compound, case, method, remark, Zr 3d5/2 binding energy shift relative to the substrate peak [eV], initial-state Zr 3d5/2 chemical shift referenced to the substrate signal [eV], Zr 3d5/2 final-state shift vs. the substrate line [eV]
pristine monoclinic ZrO2(-111), "surface Zr atom (bonded to 6 O, and to O of the adsorbate; 1.0 Å below the adsorbate-free surface's top heavy atom; one of 2 alike) beside intact adsorbed acetylacetone (enol), coverage 0.75 per nm²", r2SCAN ΔSCF on r2SCAN+rVV10 geometries, "its lab check passed, but had no case like this; at best metastable, as a reacted form is lower; less sure for a transition metal in a compound", 0.05, 0.05, 0.00